Computed values

ωB97M-V//r2SCAN+rVV10 predicts that tris(methylcyclopentadienyl)yttrium adsorbed on a full inhibitor layer of (dimethylamino)trimethylsilane (bound by SiMe3(NMe2) + H* → SiC3H9* + C2H7N; 2.5 per nm²), less one molecule per cell, on amorphous HfO2 with 6.7 OH per 100 Å² of surface (1.19 nm² cell) (remark: not checked against measurements; one patch of a glass that a learned potential made) has a molecular adsorption energy (negative if bound) of -1.30 eV.
rev-vdW-DF2//r2SCAN+rVV10 gives MoCl5 adsorbed on a full inhibitor layer of benzaldehyde (bound by benzaldehyde → benzaldehyde*; 2.2 per nm²), less one molecule per cell, on bare (100) face of TiN (1.78 nm² cell) (remark: not checked against measurements; its electronic state is in doubt; the inhibitors move aside, over an unknown barrier) a molecular adsorption energy (negative if bound) of -5.00 eV.
r2SCAN+rVV10 predicts that bis(ethylcyclopentadienyl)ruthenium adsorbed on a full inhibitor layer of butanethiol (bound by BuSH → C4H9S* + ½ H2; 6.1 per nm²) on bare tungsten(110) (1.48 nm² cell) (remark: not checked against measurements) has a molecular adsorption energy (negative if bound) of -0.45 eV.
optB88-vdW//r2SCAN+rVV10 predicts that H2 adsorbed on a full inhibitor layer of (dimethylamino)dimethyl(octyl)silane (bound by SiMe2(nOct)(NMe2) + H* → SiC10H23* + C2H7N; 2.8 per nm²) on amorphous SiO2 with 4.1 OH per nm² (1.45 nm² cell) (remark: r2SCAN+rVV10 missed its lab check on layers' densities and losses; one patch of a glass that a learned potential made; the reference surface relaxed to a lower form; the slab has a lower form) has a molecular adsorption energy (negative if bound) of -0.07 eV.